DFT results

gaseous CuCp(SMe2), name: (cyclopentadienyl)(dimethyl sulfide)copper by binary-encounter-Bethe (BEB) theory on Hartree-Fock orbitals with an ωB97M-V threshold (remark: not checked against measurements; its ionization threshold is unsure; Hartree-Fock's electronic state may differ from DFT's) -> electron-impact ionization rate coefficient (Maxwellian electrons, kT = 2 eV) 1.6e-15 m³/s, electron-impact ionization rate coefficient (Maxwellian electrons, kT = 3 eV) 7.7e-15 m³/s, electron-impact ionization rate coefficient (Maxwellian electrons, kT = 5 eV) 3.6e-14 m³/s, electron-impact ionization rate coefficient (Maxwellian electrons, kT = 10 eV) 1.6e-13 m³/s
EtOH adsorbed on amorphous SiO2 with 4.1 OH per nm², intact molecule, surface coverage 0.69 nm^-2 by RPA@PBEsol//r2SCAN+rVV10 (remark: the same calculation in CCSD(T)-corrected RPA+rSE missed its lab check; one small patch, and a learned potential made the glass; the surface is metastable, as it has a lower form) -> adsorption energy (negative if bound) -0.80 eV
gaseous MoSCl2, name: dichlorosulfidomolybdenum by binary-encounter-Bethe (BEB) theory on Hartree-Fock orbitals with an ωB97M-V threshold (remark: not checked against measurements; Hartree-Fock's electronic state may differ from DFT's) -> peak total electron-impact ionization cross section 13.5 Å², electron energy at the peak of the ionization cross section 70 eV
gas-phase dissociative electron attachment e⁻ + C6H5I → C6H4I (SMILES Ic1[c]cccc1) + H⁻, parent molecule: iodobenzene by PBE0-D3(BJ)//ωB97X-D3(BJ) (remark: not checked against measurements) -> thermochemical threshold energy at 0 K 4.09 eV
intermetallic PdAl (No. 198), palladium interstitial (Pd_{i}), most stable open-site configuration found, dumbbells excluded by PBEsol + dilute-defect thermodynamics with r2SCAN vibrations (remark: not checked against measurements) -> log10 of the equilibrium concentration per lattice site at 400 °C (stoichiometric crystal) -23.1, log10 of the equilibrium concentration per lattice site at 400 °C (0.2 at.% excess Al) -27.2, log10 of the equilibrium concentration per lattice site at 400 °C (0.2 at.% excess Pd) -18.9
clean Ti-terminated TiN(111) surface with an adsorbed In_4 cluster, lowest-energy 2D structure, lying flat by DFT-PBEsol (remark: includes a change of the slab's own moment; the slab's magnetism may be an artefact) -> shortest In-In distance within the cluster 2.94 Å, shortest distance to a surface Ti atom 2.79 Å, net Bader charge on the cluster -1.58 e, net Hirshfeld spin moment on the cluster 0.0 μB, adhesion energy against the free cluster frozen in this shape (positive if bound) 9.77 eV
Au (No. 225), Mo on Au's site at the intrinsic stacking fault on (111) by DFT (r2SCAN) (remark: not checked against measurements) -> segregation energy (on the site nearest the fault plane, negative if bound) 0.077 eV, segregation energy (on the lowest site near the fault, negative if bound) 0.007 eV
amorphous In-Ga-Zn-O (In:Ga:Zn = 1:1:2), O atom (bonded to 1 In, 2 Ga and 1 Zn; 2.84 Å from the defect) at interstitial H (charge -1; as H on metal; nearest metals Ga at 1.6 Å, Zn at 1.9 Å, Zn at 2.3 Å, In at 3.0 Å and Zn at 3.2 Å) by DFT (r2SCAN) (remark: not checked against measurements; a learned potential made the glass; usually not the lowest form at this charge; includes a lasting rearrangement of the glass; without the cell's charged background, about 0.2 eV higher per unit of positive charge; with the core hole its sign may differ) -> initial-state O 1s binding-energy shift (relative to its element's mean in the defect-free film) 0.61 eV, initial-state O 1s binding-energy shift (relative to the same atom without the defect) 0.08 eV
AlMe3 adsorbed on Si0.5Ge0.5(100)-(2×1), with one Cl on each dimer atom, intact molecule, surface coverage 0.82 nm^-2 by r2SCAN+rVV10 in VASP (remark: not checked against measurements; one random arrangement of the alloy; at best metastable, as a reacted form is lower in r2SCAN+rVV10) -> adsorption energy (against half a free Al2Me6 molecule) 0.14 eV
bare Mo(110), reaction Ru(tmm)(CO)3 → C7H5O3Ru* + H* (by C-H scission; Ru(tmm)(CO)3 = tricarbonyl(trimethylenemethane)ruthenium) at a full inhibitor layer of acetylacetone (enol) (bound by Hacac → C5H7O2* + ½ H2; 3.3 per nm²), less one molecule per cell,, 1.54 nm² cell, gas at 10 Pa by transition-state theory on r2SCAN+rVV10 (remark: not checked against measurements; with estimated vibrations) -> Arrhenius activation energy of the reaction from the adsorbed state (250 °C) 0.80 eV, log10 of the prefactor of the reaction from the adsorbed state in s⁻¹ (250 °C) 13.1, log10 of the rate constant of the reaction from the adsorbed state in s⁻¹ (250 °C) 5.4, log10 of the reverse rate constant in s⁻¹ (250 °C) 1.6, log10 of the reaction probability per collision (250 °C) -6.7
Hf in place of one Rh atom in the top plane of the Rh(100) surface by rev-vdW-DF2 (remark: this method missed its lab check on pure metals) -> substitution energy (Hf taken from solid Hf, Rh returned to solid Rh) -2.58 eV, segregation energy (from the like site 3.7 Å deep, negative if this site is favored) -0.29 eV
rearranged form of bare β-Ga2O3(010), after replacing 2.9 O per nm² by S, reaction O(surface) + 1/2 S2(g) → S(surface) + 1/2 O2(g), 1.37 nm² cell by RPBE//r2SCAN+rVV10 (remark: not checked against measurements) -> mean reaction energy (from zero up to this coverage) 0.44 eV
GaN:Ge (P6₃mc) with [Ge] = 9.2×10²⁰ cm⁻³ (2.08% of Ga sites), neutral dopants in a periodic supercell, undoped r2SCAN lattice parameters, without SOC by DFT (r2SCAN) (remark: the same calculation in HSE06 missed its lab check) -> optical effective mass along c (undoped host with as many electrons in rigid bands) 0.389 m_e, optical effective mass perpendicular to c (undoped host with as many electrons in rigid bands) 0.437 m_e
the aqueous cleavage of the Si-O bond of Si(OH)3-OHf(OH)3 (a cluster model of a silicate of Hf) by OH⁻, 3 further explicit waters, etchant at 1 mol/L, associative path by ωB97M-V/C-PCM//B3LYP-D4 (remark: this method missed its lab check; in ωB97M-V/SMD it lies below a neighboring minimum, so is no barrier from that side; includes the metal's uptake of water; the metal may hold too few waters; forms with a further bridge, which can be much lower, were left out) -> Gibbs energy of the second transition state relative to the separated reactants (H transfer, 25 °C) -47.7 kJ/mol
a single Cu adatom on two layers of pseudomorphic Nb on Ta(110) by transition-state theory on r2SCAN+rVV10 (remark: not checked against measurements; the added element's arrangement is assumed) -> rate per path of hopping in the easiest direction (25 °C) 4.2e+07 s⁻¹, rate per path of hopping in the easiest direction (100 °C) 3.2e+08 s⁻¹, rate per path of hopping in the easiest direction (250 °C) 3.3e+09 s⁻¹, rate per path of hopping in the easiest direction (400 °C) 1.2e+10 s⁻¹
monoclinic ZrO2 (P21/c), vacancy of O next to a vacancy of Zr, charge -1, spin 1/2, on the O site with 3 Zr at a mean 2.09 Å, about C1 symmetry, nucleus: O with 4 Zr at 2.16 to 2.29 Å, 2.76 Å from the atom with the most spin by r2SCAN on HSE06 geometries (remark: this charge is never the stable one) -> quadrupole coupling eQVzz/h of ¹⁷O -0.83 MHz, net spin on the atom (in its Voronoi cell) 0.021 electrons
non-crystalline Si3N4, reaction Si-N + HF → Si-F + H-N of one molecule with one Si-N bond, lowest value found among bonds of this type by rev-vdW-DF2 on r2SCAN+rVV10 geometries (remark: the same calculation in r2SCAN+rVV10 missed its lab check on reaction energies; a learned potential made the glass; the attacked bond doesn't fully break) -> reaction energy (from the free gas and the empty glass, negative if favourable) -1.76 eV
SiI3CH3 adsorbed on Si-terminated PtSi(011) (axes b < a < c) by r2SCAN+rVV10//rev-vdW-DF2 (remark: the same calculation in rev-vdW-DF2 missed its lab check) -> adsorption energy (negative if bound) -0.76 eV, formation energy (against CH4(g), SiH4(g), HI(g) and H2(g)) -2.79 eV
gas-phase dissociative electron attachment e⁻ + AcOtBu → CH3C(O)OC(CH3)2⁻ + CH3, parent molecule: tert-butyl acetate by PBE0-D3(BJ)//ωB97X-D3(BJ) (remark: not checked against measurements) -> thermochemical threshold energy at 0 K 3.18 eV
clean InP(001)-2×4 with mixed dimers, reaction H2S(g) → SH* + H* (dissociative adsorption; SH goes to the In atom and H to the P atom) at the two atoms of one dimer (bare In and bare P), 2.77 nm² cell by RPBE//r2SCAN+rVV10 (remark: not checked against measurements) -> adsorption energy before reaction (negative if bound) -0.06 eV, reaction energy (from the separated reactants to the product) -0.77 eV
intermetallic CuAl2 (No. 140), free-standing 1.1 nm thick (100) film, 11-layer slab, Al-terminated on both sides, outermost Al–Al interlayer spacing 1.09 Å before relaxation, transport along [010] at 300 K by RPBE on rescaled r2SCAN geometries (remark: not checked against measurements) -> ballistic conductance per width (Fermi level shifted by -0.2 eV) 12.2 G₀/nm, ballistic conductance per width (Fermi level shifted by -0.1 eV) 12.4 G₀/nm, ballistic conductance per width (Fermi level shifted by +0.1 eV) 12.8 G₀/nm, ballistic conductance per width (Fermi level shifted by +0.2 eV) 13.2 G₀/nm
amorphous InGaZnO4, Zn atom (bonded to 4 O; 3.93 Å from the defect) at an O vacancy holding one H (charge -1; as H on metal; the missing O was bonded to 3 In and 1 Ga; nearest metals In at 2.1 Å, In at 2.3 Å, Ga at 2.4 Å, In at 2.6 Å and Ga at 3.7 Å) by DFT (r2SCAN) (remark: not checked against measurements; a learned potential made the glass; metals trap two of the electrons, and in HSE06 such forms are almost never as stable as charge +1; without the cell's charged background, about 0.2 eV higher per unit of positive charge; with the core hole its sign may differ) -> initial-state Zn 1s binding-energy shift (relative to its element's mean in the defect-free film) 0.19 eV, initial-state Zn 1s binding-energy shift (relative to the same atom without the defect) 0.09 eV
baddeleyite-type HfO2, defect pair of the nitrogen interstitial and the hydrogen interstitial (N_{i}–H_{i}), charge +2, atom: Hf with 7 O at 2.02 to 2.25 Å, 1 H at 2.38 Å and 1 N at 2.45 Å, 2.4 Å from the defect by r2SCAN ΔSCF (remark: such values missed their lab check, which had only other elements; the frozen core may make Hf's shifts 10 to 20% too large) -> core-level Hf 4f binding-energy shift (relative to the perfect crystal) 0.74 eV, initial-state part of the Hf 4f shift (relative to the perfect crystal) 0.77 eV, final-state (screening) part of the Hf 4f shift (relative to the perfect crystal) -0.03 eV
Pca2_1 Hf0.5Zr0.5O2 (110) slab in vacuum (8 cation layers), Ps along c, interleaved Hf and Zr atomic layers, double-sided HCl adsorption, 1 per side per 37 Å² cell by r2SCAN on r2SCAN+rVV10 geometries (remark: not checked against measurements; sensitive to the arrangement of H) -> magnitude of the difference between its faces' vacuum levels 0.00 eV
the transition state of the gas-phase ligand exchange Pt(MeCp)(CH3)3 + Si2H6 → PtH(MeCp)(CH3)2 + CH3SiH2SiH3, singlet path by ωB97X-D3(BJ) -> magnitude of the imaginary frequency 32 cm-1, Pt-Si distance (additional bond between the two reactants) 2.50 Å, Pt-Si Mayer bond order (additional bond between the two reactants) 0.47, total Hirshfeld charge on the first reactant's atoms -0.03 e
aqueous conversion of [Zn(C6H5O3)(H2O)4]⁺ (octahedral, singlet, ligand bound by 1 carbonyl O and 1 phenolic O) to [Zn(C6H5O3)(H2O)3]⁺ (trigonal bipyramidal, singlet, ligand bound by 1 carbonyl O and 1 phenolic O), balanced by liquid water; ligand, in any protonation state: maltolate by r2SCAN-D4/SMD//B3LYP-D4 with no outer waters (remark: not checked against measurements) -> standard Gibbs energy change at 25 °C 4.9 kJ/mol
the reaction CH2NH2* → CH2* + NH2* on Si-terminated TiSi(210) (axes b < c < a) by harmonic transition-state theory on optB88-vdW//rev-vdW-DF2 (remark: the same calculation in rev-vdW-DF2 missed its lab check on barriers) -> log10 of the forward rate constant in s⁻¹ (200 °C) 4.2, log10 of the forward rate constant in s⁻¹ (300 °C) 5.8, log10 of the forward rate constant in s⁻¹ (400 °C) 7.0, log10 of the backward rate constant in s⁻¹ (300 °C, per site at unit coverages) -0.5
clean strained Si(001)-(2×1), ε∥ = −1.5%, reaction SiH4(g) → SiH3* + H* (dissociative adsorption) at the two atoms of one dimer (bare Si and bare Si), 2.29 nm² surface cell by transition-state theory on r2SCAN+rVV10 (remark: this method missed its lab check on barriers) -> log10 of the rate constant of crossing the barrier in s⁻¹ (from the adsorbed state, 800 °C) 10.8, log10 of the rate constant of crossing the barrier in s⁻¹ (from the adsorbed state, 1000 °C) 10.9
N vacancy in the near-interface region of Si3N4 on polar-face Al0.25Ga0.75N, 0.8 Å into the Al0.25Ga0.75N from interface 2 (N-face (000-1) Al0.25Ga0.75N against Si3N4), site bonded to 3 Ga + 1 Si by TASK (remark: one site in one model; not converged with the cell's size; the same calculation in HSE06 missed its lab check) -> effective correlation energy U (charge -2) 0.23 eV
vacant O site in amorphous Ga–Zn oxide (Ga:Zn = 1:2), model 6 (156 atoms/cell) by HSE06 + transition-state theory with r2SCAN prefactors (remark: a learned potential made the glass; not checked against measurements) -> activation energy of the defect's diffusivity (charge +2, 100 to 400 °C) 1.09 eV, log10 of the diffusivity's Arrhenius prefactor in cm²/s (charge +2, 100 to 400 °C) -1.5
amorphous In-Ga-Zn-O (In:Ga:Zn = 5:1:3), O atom (bonded to 1 Ga and 2 Zn; 3.23 Å from the defect) at an O vacancy (charge +2; the missing O was bonded to 2 In and 2 Zn; nearest metals Zn at 2.3 Å, In at 2.6 Å, Zn at 2.8 Å, In at 2.8 Å and Ga at 3.1 Å) by DFT (r2SCAN) (remark: such values missed their lab check; a learned potential made the glass; includes a lasting rearrangement of the glass) -> quadrupole coupling C_Q of ¹⁷O 4.63 MHz, field-gradient asymmetry η 0.69
clean c-TaN(100) with a distorted structure, In atom (in CH3In; bonded to C, and to Ta of the surface) of reacted InMe3 (split into CH3In (on Ta) and 2 × CH3 (on Ta)), coverage 0.65 × 10¹⁴ cm⁻² by r2SCAN+rVV10 (remark: the thin slab distorts; the surface is metastable, as it has a lower form; other products may be lower) -> bond length In-C 2.16 Å, bond length In-Ta (to the surface) 2.83 Å, height above the adsorbate-free surface's top heavy atom 2.2 Å